With DFT (LDA), we obtain for trigonal RbGaSbH(112̄0) surface (space group P3m1) (film thickness 4.4 Å) (remark: doubtful: it includes the strain energy of another functional's geometry) a surface energy of 0.5 J/m2.